DFT results

Q: What does PBE0-D3(BJ)//ωB97X-D3(BJ) give for the pre-reaction complex of the gas-phase protolysis MoCl$_{5}$ + N$_{2}$H$_{4}$ → Mo(NH$_{2}$NH)Cl$_{4}$ + HCl (spin multiplicity 2) (remark: not checked against measurements)?
A: The 298 K enthalpy referenced to the isolated reactants is -119.7 kJ mol⁻¹.

Task: estimate the RPBE result for an interstitial hydrogen atom (H$_\text{i}$) in Co (Fm$\bar{3}$m, no. 225) (FM, lowest-energy site, H coordinated by 6 Co).
Answer: shortest hydrogen-cobalt distance 1.82 Å and shortest distance from H to any Co site of the undistorted host lattice 1.78 Å

Q: What does r²SCAN+rVV10 give for the o-ZrO$_{2}$(101) surface (polar Pca21 phase) (polar axis c, with water at a chemical potential of -1.0 eV from a free molecule's energy at 0 K, lowest termination found, mean of both sides, with H⁺ taken off on the polarization's positive face and H⁺ added on its negative one) (remark: this method missed its lab check)?
A: The surface energy is 1.19 J/m².

Task: estimate the scalar-relativistic PBE0 result for an isolated system of one neutral copper atom and one neutral cesium atom (lowest state found, referenced to the free atoms) (remark: not checked against measurements).
Answer: interaction energy at a separation of 1.4 Å 27.72 eV, interaction energy at a separation of 1.5 Å 18.05 eV, interaction energy at a separation of 1.6 Å 11.66 eV, interaction energy at a separation of 1.8 Å 4.627 eV, interaction energy at a separation of 2 Å 1.486 eV and interaction energy at a separation of 2.2 Å -0.006 eV

Task: estimate the r²SCAN result for an In atom (bonded to 6 O; 3.54 Å from the defect) at interstitial H (charge -1; as H on metal; nearest metals In at 1.8 Å, In at 2.2 Å, In at 2.5 Å, In at 3.0 Å and In at 3.1 Å) in amorphous In-Ga oxide (In:Ga = 3:1) (remark: such values missed their lab check, which had only other elements; a learned potential made the glass; usually not the lowest form at this charge; the sign means little, as η is near 1).
Answer: nuclear quadrupole interaction constant C_Q(¹¹⁵In) -225 MHz and quadrupole asymmetry parameter η 0.93

Task: estimate the r²SCAN result for an In atom (with a share of the trapped electrons; neighbours O at 2.09, 2.19, 2.21 and 2.57 Å; nearest metal In at 2.74 Å; 1.56 Å from the defect) at an O vacancy holding one H (charge -1; as H on metal; the missing O was bonded to 2 In and 1 Ga; nearest metals In at 1.6 Å, In at 2.0 Å, In at 2.9 Å, In at 3.5 Å and Ga at 3.5 Å) in amorphous InGaZnO4 of low density (5.24 g/cm³) (remark: not checked against measurements; a learned potential made the glass; metals trap two of the electrons, and in HSE06 such forms are almost never as stable as charge +1; without the cell's charged background, about 0.2 eV higher per unit of positive charge; with the core hole its sign may differ).
Answer: ΔE$_{B}$(In 1s, initial state) with respect to the pristine-film In average 0.32 eV and In 1s binding energy shift in the initial-state approximation, relative to the same atom without the defect -0.02 eV

Task: estimate the r²SCAN-D4//ωB97X-D3(BJ) result for the gas-phase dissociation Sr(O2CH) → Sr + O2CH (remark: not checked against measurements).
Answer: bond dissociation energy (BDE) at 0 K 4.79 eV

Q: What does r²SCAN+rVV10 give for CF$_{3}$COOH/a-HfO$_{2}$ with 6.7 surface OH groups per nm² (molecular adsorption, coverage 0.84 nm⁻²) (remark: one small patch, and a learned potential made the glass; at best metastable, as a reacted form is lower in r2SCAN+rVV10; a bond of the surface opens)?
A: The shortest O_ads–Hf_surf bond distance is 2.18 Å, the shortest C_ads–O_surf bond distance is 1.37 Å, the largest change in C-O bond length on adsorption is 0.192 Å, the largest change in C-F bond length on adsorption is 0.019 Å and the largest change in O-H bond length on adsorption is -0.004 Å.

Q: What does HSE06 on r²SCAN geometries give for an O atom (bonded to 1 In, 1 Ga and 2 Zn; 3.37 Å from the defect) at an O vacancy (charge 0; the missing O was bonded to 2 Ga and 1 Zn; nearest metals Ga at 1.5 Å, Ga at 1.6 Å, Zn at 2.1 Å, Zn at 3.4 Å and Ga at 3.5 Å) in amorphous InGaZnO_x (In/Ga/Zn molar ratio 1/2/1) (remark: such values missed their lab check; a learned potential made the glass; the sign means little, as η is near 1)?
A: The C_Q (e²qQ/h) of ¹⁷O is -2.03 MHz.

Q: What does ωB97M-V//ωB97X-D3(BJ) give for the unimolecular decomposition of the isolated C$_{2}$H$_{3}$Cl cation to CHCl + CH$_{2}$⁺ (parent molecule: chloroethylene) (remark: not checked against measurements; a ground state's spin is unsure)?
A: The dissociation energy at 0 K is 7.55 eV.

Task: estimate the dielectric-dependent range-separated hybrid r²SCAN result for a substitutional nitrogen pair on neighboring Se sites in opposite sublayers of substrate-free monolayer WSe$_{2}$ (2H phase) (remark: such values missed their lab check).
Answer: (0/−1) level relative to the valence band maximum 1.46 eV, (0/−1) level's depth below the conduction band minimum 1.12 eV, vacuum-aligned ε(0/-1) -4.31 eV, (−1/−2) level relative to the valence band maximum 1.96 eV, (−1/−2) level's depth below the conduction band minimum 0.62 eV and vacuum-aligned ε(-1/-2) -3.81 eV

Task: estimate the RPBE//PBE0-D3(BJ) result for the gas-phase reaction Al(CH3CH(CH2)CH3)2I → Al(CH3CH(CH2)CH3)(CH3CHCH2)I + CH3 (remark: not checked against measurements).
Answer: Δ$_{r}$H(298 K) 270.9 kJ mol⁻¹

Task: estimate the HSE06 on r²SCAN geometries result for an O atom (bonded to 3 In and 1 Zn; 3.61 Å from the defect) at an O vacancy holding two H (charge 0; as two H on metals; the missing O was bonded to 2 In and 1 Zn; nearest metals Zn at 1.9 Å, In at 2.0 Å, In at 2.1 Å, In at 3.1 Å and In at 3.4 Å) in amorphous indium zinc oxide with an atomic In:Zn ratio of 1:1 (remark: such values missed their lab check; a learned potential made the glass; includes a lasting rearrangement of the glass).
Answer: C_Q (e²qQ/h) of ¹⁷O 1.95 MHz

Q: What does DD-PBE0 on HSE06 geometries give for the arsenic-vacancy pair (As$_\text{Si}$–V$_\text{C}$) in 4H-CSi (4H polytype, charge 0, spin 1/2, on the hexagonal site of Si and the quasi-cubic site of C, about Cs symmetry, nucleus: Si with 3 C at 1.88 Å, with the most spin) (remark: the isotropic part lacks core polarization)?
A: The isotropic hyperfine constant a(²⁹Si) is -400 MHz and the ²⁹Si dipolar hyperfine coupling T (A∥ = a$_{iso}$ + 2T) is -48.8 MHz.

Task: estimate the PBE0-D3(BJ)//ωB97X-D3(BJ) result for gaseous ZnCl(Me-amd) (name: chloro(N,N'-dimethylacetamidinato)zinc) (remark: not checked against measurements).
Answer: first vertical ionization energy 7.91 eV, ionization energy (adiabatic) 7.69 eV, EA_adiab 0.14 eV and anion VDE 1.31 eV

Task: estimate the RPBE-D3//r²SCAN+rVV10 result for H$_{2}$S on mono-Cl-terminated Ge(100)-(2×1), both dimer atoms carrying one Cl each (molecular adsorption, coverage 0.78 nm⁻²) (remark: not checked against measurements).
Answer: adsorption energy (negative if bound) -0.16 eV

Q: What does r²SCAN+rVV10 give for Pca2₁ Hf$_{0.5}$Zr$_{0.5}$O$_{2}$ with 12.5% Y on cation sites, compensated by vacancies on 3.12% of O sites ((001) film, -2% epitaxial strain, one Hf$_{14}$Zr$_{14}$Y$_{4}$O$_{62}$ SQS supercell)?
A: The effective number of nearest neighbors of Y is 6.8, the mean bond length around Y is 2.270 Å, the effective number of nearest neighbors of Hf is 6.5, the mean bond length around Hf is 2.107 Å, the effective number of nearest neighbors of Zr is 6.6 and the mean bond length around Zr is 2.129 Å.

Q: What does LAK on r²SCAN geometries give for a Zn atom (neighbours O at 1.91, 1.94, 2.05 and 2.07 Å; nearest metal Zn at 2.86 Å; 2.52 Å from the defect) at interstitial H (charge +1; as a hydroxyl; nearest metals Zn at 2.5 Å, Zn at 2.5 Å, Zn at 2.5 Å, Zn at 2.6 Å and Zn at 2.7 Å) in amorphous indium zinc oxide with an atomic In:Zn ratio of 1:3 (remark: such values missed their lab check; a learned potential made the glass)?
A: The QCC C_Q for Zn-67 is 25.0 MHz and the quadrupole asymmetry parameter η is 0.53.

Task: estimate the r²SCAN result for an O atom (bonded to 1 In and 3 Zn; 3.24 Å from the defect) at an O vacancy (charge +2; the missing O was bonded to 3 In; nearest metals In at 2.2 Å, In at 2.4 Å, In at 2.6 Å, In at 3.2 Å and Zn at 3.3 Å) in amorphous indium zinc oxide with an atomic In:Zn ratio of 2:1 (remark: not checked against measurements; a learned potential made the glass; without the cell's charged background, about 0.2 eV higher per unit of positive charge; with the core hole its sign may differ).
Answer: ΔE$_{B}$(O 1s, initial state) with respect to the pristine-film O average 0.35 eV and O 1s binding energy shift in the initial-state approximation, relative to the same atom without the defect 0.13 eV

Task: estimate the B2GP-PLYP-D3(BJ)//ωB97X-D3(BJ) result for the gas-phase ion-pair formation e⁻ + MoCpCl → MoCp⁺ + Cl⁻ + e⁻ (remark: not checked against measurements).
Answer: thermochemical reaction threshold ΔE(0 K) 7.61 eV

Q: What does B2GP-PLYP-D3(BJ)//ωB97X-D3(BJ) give for the gas-phase dissociative ionization e⁻ + HfEtCl2 → HfEtCl + Cl⁺ + 2 e⁻ (remark: not checked against measurements; the spin-orbit correction may lower a closed shell slightly too much)?
A: The thermochemical reaction threshold ΔE(0 K) is 18.09 eV.

Q: What does CCSD(T)//PBE0-D3(BJ) give for the gas-phase reaction Br2 → 2 Br (remark: not checked against measurements)?
A: The Δ$_{r}$H(298 K) is 178.9 kJ mol⁻¹.

Task: estimate the rev-vdW-DF2//r²SCAN+rVV10 result for the reaction F* + HfCl4 → Cl* + HfFCl3 on TiN(111), with a full layer of F in the places of the next N (0.93 nm² cell) (remark: r2SCAN+rVV10 missed its lab check on barriers).
Answer: ΔE‡ (from the adsorbed state) 1.14 eV and E$_{TS}$ − E(separated reactants) 0.80 eV

Q: What does ωB97X-D3(BJ) give for gaseous HfCl4(OH2)⁻ (doublet, anion of: aquatetrachlorohafnium)?
A: The largest chlorine–hafnium–oxygen bond angle is 157 degrees.

Q: What does transition-state theory on HSE06-D3(BJ)//r²SCAN+rVV10 with a ωB97M-V cluster correction give for the reaction O-H* + BMe3 → O-BMe2* + CH4 (first ligand exchange) on low-cristobalite SiO$_{2}$(101) carrying 4.9 single (Q³) SiOH groups per 100 Å² (1.63 nm² supercell) (remark: r2SCAN+rVV10 missed its lab check on barriers)?
A: The base-10 logarithm of the forward reaction rate constant (s⁻¹) from the adsorbed complex at 300 °C is 2.4 and the base-10 logarithm of the forward reaction rate constant (s⁻¹) from the adsorbed complex at 400 °C is 3.7.

Task: estimate the HSE06-D3(BJ)//r²SCAN+rVV10 result for the reaction Mo(CO)6 → Mo(CO)5* + CO at a full inhibitor layer of acetylacetone (enol) (bound by Hacac + OH* → C5H7O2* + H2O; 3.6 per nm²) on amorphous Al$_{2}$O$_{3}$ surface bearing 7.2 OH groups per nm² (1.11 nm² supercell) (remark: not checked against measurements; a surface atom is drawn up, over an unknown barrier; one patch of a glass that a learned potential made; the slab has a lower form).
Answer: adsorbed-product state energy with respect to the isolated reactants 1.28 eV and reaction energy between isolated reactants and isolated products 1.30 eV

Q: What does r²SCAN+rVV10 give for a short-circuited thin-film capacitor of (001)-oriented P4mm BaTiO$_{3}$ contacted by the SrO planes of two SrRuO$_{3}$(001) electrodes (17 cation planes thick, ending in TiO2, cubic perovskite SrRuO3 strained to fit the film, abrupt single-domain model, with Al in place of all the outermost cations at its top interface, polarized toward the top interface, at the interface that the polarization points toward) (remark: not checked against measurements)?
A: The interface distance d from the film's terminal cations to the electrode's first atomic layer is 1.82 Å, the buckling Δz of the first electrode plane is 0.20 Å, the Bader charge per unit area of the electrode half nearer the interface is 2.42 e/nm², the average net Bader charge of the outermost O in the film is -1.56 e and the Δz$_{max}$ of the film's O beyond its outermost cations is 0.07 Å.

Task: estimate the rev-vdW-DF2 result for an ordered monolayer of the phosphonic acid C8H19O3P (R-PO(OH)2 → RPO3H* + ½ H2, R = octyl) on Cu(100) (clean surface) (grafting density 4.51 molecules/nm², 2 per simulation cell) (remark: this kind of calculation missed its lab check).
Answer: SAM thickness (uncoated surface's top atom to molecules' top atom, H atoms excluded) 11.2 Å

Task: estimate the RPBE on r²SCAN geometries result for Ru substituting for Mo in amorphous MoN (avg. over sites) (remark: not checked against measurements; a learned potential made the glass; sites were chosen for an easy hop of the host's atom).
Answer: E$_{m}$ (hop into adjacent Mo vacancy) 1.10 eV

Q: What does rev-vdW-DF2 give for AlH3(N(CH3)3) adsorbed on Al-terminated θ-CuAl2(001) precovered with 1.1 dmap per nm² (1.83 nm² cell, dmap: 1-dimethylamino-2-propoxide) (remark: this method missed its lab check on clean surfaces; the surface itself rearranges)?
A: The adsorption energy E$_{ads}$ (negative = bound) is -1.61 eV.

Q: What does ωB97M-V//ωB97X-D3(BJ) give for gaseous BaH (name: barium monohydride) (remark: not checked against measurements)?
A: The first vertical ionization energy is 4.68 eV, the ionization energy (adiabatic) is 4.66 eV, the vertical EA is 0.73 eV, the EA_adiab is 0.77 eV and the anion VDE is 0.78 eV.

Task: estimate the CCSD(T)//ωB97X-D3(BJ) result for gaseous Mo(O2CH) (name: (formato)molybdenum) (remark: not checked against measurements; a ground state's spin is unsure).
Answer: EA_adiab 1.08 eV and anion VDE 1.61 eV